Simulation summary

LDA gives O1-NiO2 (space group P-3m1) a formation enthalpy of -0.95 eV atom⁻¹.
SevenNet-l3i5+D3(BJ) (machine-learned potential) predicts that ordered SrSe0.25S0.75 (space group No. 221) has a formation enthalpy of -2.25 eV atom⁻¹.
PBE predicts that Nb2MgPb2SrO9 (space group No. 164) has a formation enthalpy of -2.36 eV atom⁻¹.
r2SCAN predicts that Pd6SiGe2 (space group No. 174) (remark: doubtful: it includes the strain energy of another functional's geometry) has a formation enthalpy of -0.57 eV atom⁻¹.
PET-OMat-S+D3(BJ) (machine-learned potential) predicts that a sheet of MoSeTe (space group P-3m1) (1 layer) has a formation enthalpy of -0.34 eV atom⁻¹.
PBEsol predicts that ZnMg4CdO6 (space group No. 1) has a formation enthalpy of -2.22 eV atom⁻¹.
MACE-MPA-0 (machine-learned potential) gives VTiSi4 (space group No. 13) a formation enthalpy of -0.51 eV atom⁻¹.
LDA gives Sn2Pb3Ge3Te2Se6 (space group Cm) (remark: doubtful: it includes the strain energy of another functional's geometry) a formation enthalpy of -0.26 eV atom⁻¹.
PET-OMAD-S (machine-learned potential) gives ordered PbS0.5Se0.5 (space group No. 123) a formation enthalpy of -0.53 eV atom⁻¹.
r2SCAN gives vacancy-ordered double perovskite SnRb2Br6 (space group No. 225) a formation enthalpy of -1.52 eV atom⁻¹.
PBE predicts that ScInO3 (space group R3c) has a formation enthalpy of -2.65 eV atom⁻¹.
r2SCAN predicts that Sn3C5 (space group No. 215) (remark: doubtful: it includes the strain energy of another functional's geometry) has a formation enthalpy of 1.16 eV atom⁻¹.
PBEsol predicts that ZnCuMg2O4 (space group No. 47) has a formation enthalpy of -1.83 eV atom⁻¹.
PBE predicts that Zr2Hf2Si4Se3S (space group No. 107) has a formation enthalpy of -1.07 eV atom⁻¹.
SevenNet-l3i5+D3(BJ) (machine-learned potential) gives ordered W0.25Mo0.75S2 (space group No. 6) a formation enthalpy of -1.01 eV atom⁻¹.
r2SCAN gives Sn6Ge3Si5 (space group No. 8) a formation enthalpy of 0.12 eV atom⁻¹.